Computed values

With HSE06 hybrid DFT, we obtain for wurtzite Al0.75Sc0.25N with 16.7% In on the cation sublattice (fully relaxed, single Al28Sc12In8N48 SQS) a piezoelectrically stiffened longitudinal sound velocity along the c axis of 8.24 km/s.
Calculations on wurtzite Al0.83Sc0.17N with 8.33% Lu on the cation sublattice (fully relaxed, single Al36Sc8Lu4N48 SQS) with HSE06 hybrid DFT yield a piezoelectrically stiffened longitudinal sound velocity along the c axis of 8.45 km/s.
Calculations on wurtzite GaN with 25% Lu on the cation sublattice (fully relaxed, single Ga36Lu12N48 SQS) with r2SCAN meta-GGA (remark: not checked against measurements) yield a piezoelectrically stiffened longitudinal sound velocity along the c axis of 6.17 km/s.
Calculations on wurtzite AlN with 8.33% La on the cation sublattice ((0001) film, +3% epitaxial strain, one Al44La4N48 SQS supercell) with r2SCAN+rVV10 (remark: not checked against measurements) yield a piezoelectrically stiffened longitudinal sound velocity along the c axis of 9.28 km/s.